First-principles data

We ran r2SCAN on amorphous indium hafnium oxide (In:Hf = 5:1 in atomic ratio) with interstitial hydrogen (sample #5, 155 atoms) (remark: a learned potential made the glass; the activation energy is too high, to judge by measurements on In-Ga-Zn oxides) and found that its macroscopic migration barrier, highest saddle on the easiest long-range path minus deepest-site energy, q = +1 is 1.09 eV.
We ran r2SCAN on interstitial H in amorphous In-Sn-Zn oxide (In:Sn:Zn = 1:1:1) (150-atom sample no. 5) (remark: a learned potential made the glass; the activation energy is too high, to judge by measurements on In-Ga-Zn oxides) and found that its macroscopic migration barrier, highest saddle on the easiest long-range path minus deepest-site energy, q = +1 is 1.44 eV.
We ran HSE06 on amorphous indium titanium oxide (In:Ti = 5:1 in atomic ratio) with interstitial hydrogen (sample #5, 155 atoms) (remark: a learned potential made the glass; the activation energy is too high, to judge by measurements on In-Ga-Zn oxides) and found that its macroscopic migration barrier, highest saddle on the easiest long-range path minus deepest-site energy, q = +1 is 1.29 eV.